DFT results

- Y2Pt2O7 in Fd-3m: DFT-r2SCAN highest phonon frequency 700 cm-1, mean phonon frequency 378 cm-1, Debye temperature of the mean phonon frequency 725 K, widest phonon gap 19 cm-1, zero point energy 70.3 meV/atom, isochoric specific heat at 298 K 0.300 J/(g K)
- Y₂MgVO₆ in P2₁/c: r²SCAN+U highest phonon frequency 723 cm-1, highest longitudinal phonon frequency at gamma 717 cm-1, mean phonon frequency 361 cm-1, Debye temperature of the mean phonon frequency 692 K, widest phonon gap 0 cm-1, zero point energy 67.1 meV/atom
- NiTe₆O₁₃ in R-3: r²SCAN+U highest phonon frequency 788 cm-1, highest longitudinal phonon frequency at gamma 783 cm-1, mean phonon frequency 327 cm-1, Debye temperature of the mean phonon frequency 627 K, widest phonon gap 45 cm-1, zero point energy 60.8 meV/atom
- elpasolite Cs₂NaYF₆: DFT-r2SCAN highest phonon frequency 468 cm-1, mean phonon frequency 186 cm-1, Debye temperature of the mean phonon frequency 356 K, widest phonon gap 105 cm-1, zero point energy 34.5 meV/atom, isochoric specific heat at 298 K 0.465 J/(g K)
- Bi4Te5S in Cm: r²SCAN+rVV10 highest phonon frequency 218 cm-1, highest longitudinal phonon frequency at gamma 218 cm-1, mean phonon frequency 91 cm-1, Debye temperature of the mean phonon frequency 174 K, widest phonon gap 8 cm-1, zero point energy 16.9 meV/atom
- NiAs-type RhTe: DFT-r2SCAN highest phonon frequency 214 cm-1, mean phonon frequency 121 cm-1, Debye temperature of the mean phonon frequency 232 K, widest phonon gap 0 cm-1, zero point energy 22.5 meV/atom, isochoric specific heat at 298 K 0.210 J/(g K)
- GaCr3HfSe8 in R3m: DFT-r2SCAN highest phonon frequency 286 cm-1, highest longitudinal phonon frequency at gamma 286 cm-1, mean phonon frequency 169 cm-1, Debye temperature of the mean phonon frequency 323 K, widest phonon gap 7 cm-1, zero point energy 31.3 meV/atom
- K₃ScSb₂O₆ in P-3m1: DFT-r2SCAN highest phonon frequency 804 cm-1, mean phonon frequency 272 cm-1, Debye temperature of the mean phonon frequency 522 K, widest phonon gap 210 cm-1, zero point energy 50.6 meV/atom, isochoric specific heat at 298 K 0.502 J/(g K)